Within G₀W₀@r2SCAN + r2SCAN relaxation energies, N_O in ZrO2 (zirconium oxide) (Pca2_1) (Wyckoff 4a site, coordinated by 3 Zr and 1 O, mean neighbour distance 2.23 Å) (remark: a charge may not be stable; an unsure finite-size correction; the carriers may be the host's own; the host's gap may be too narrow; not converged with the cell's size; not checked against measurements) is found to have a (+5/+4) transition level above the valence band of 0.21 eV.
Sr on Mo's site in 2H-MoS2 (P63/mmc) was studied in G₀W₀@r2SCAN + r2SCAN+rVV10 relaxation energies (remark: a lower state may be missing; a doubtful quasiparticle; not converged with the cell's size; not checked against measurements), where its (-1/-2) double acceptor level above the valence band equals 0.92 eV.
Within HISS, V_N in β-silicon nitride (N site surrounded by 3 Si atoms averaging 1.73 Å away, m_tot(q = +2) = 1 μB, m_tot(q = +1) = 0 μB) (remark: one charge is never the lowest (negative U); this method missed its lab check) is found to have a (+2/+1) double donor level above the valence band of 0.69 eV and a (+2/+1) double donor level below the conduction band of 5.94 eV.
Zn_Ge in rutile germanium oxide (energetically preferred configuration in each charge state) was studied in hybrid DFT (HSE06) (remark: not checked against measurements), where its acceptor ionization energy (0/-1) equals 0.45 eV, its pressure coefficient of ε(0/-1) − EV equals -18 meV/GPa and its d[EC − ε(0/-1)]/dP equals 71 meV/GPa.